Simulation summary

r²SCAN run on Ag2Cd2Ga2Te3Se3 [C2] finished: net moment = 0.0 μB/atom
r2SCAN+rVV10 run on IrGe2 [Fm-3m] finished: spin polarisation of the current, negative for the minority spin = 0.00 %, root-mean-square Fermi velocity = 8.41 10⁵ m/s, lowest plasma frequency of any direction = 6.37 eV, resistivity times mean free path = 10.6 10⁻¹⁶ Ω m², resistivity times mean free path, along the best axis = 10.6 10⁻¹⁶ Ω m², resistivity times mean free path, along the worst axis = 10.6 10⁻¹⁶ Ω m²
r2SCAN+rVV10 run on Ag2Pb2Te3 [R-3m] finished: density = 8.08 g/cm³, cohesive energy = 3.16 eV/atom
r2SCAN+rVV10 run on NaSrGe2O6 [Fm-3m] (remark: the magnetic order is undecided) finished: net moment = 0.1 μB/atom
HSE run on ZnGa2GeN4 [I-4] finished: least vertical distance from the electrons' band to the next, near its edge, in HSE06, up to 5 eV = 1.55 eV
r²SCAN run on Gd3W2P3N12 [Ia-3d] finished: density = 8.14 g/cm³, energy above competing phases = 90 meV/atom, cohesive energy = 5.82 eV/atom
phonons alone in r2SCAN, at 300 K run on Ni2GeSi [P21/m] finished: mean free path of electrons at 300 K in r2SCAN, with any correction for spin-orbit coupling = 13.2 nm, phonon-limited resistivity at 300 K in r2SCAN, with any correction for spin-orbit coupling = 10.31 μΩ cm
r²SCAN run on beta-KSiH3 [Pnma] finished: energy of formation = -0.2 eV/atom
r²SCAN run on Zn15Al4O20 [I-4] finished: shear modulus = 43 GPa, Young's modulus = 116 GPa
r²SCAN run on (210)-oriented Pd2Ga surface [Pnma] finished: surface energy = 1.4 J/m2
r2SCAN+U run on Ge2VO6 [P42/mnm] finished: calculated least direct gap = 1.80 eV
r²SCAN run on ScNbB4 [P6/mmm] finished: phonon-limited resistivity at 300 K = 8 μΩ cm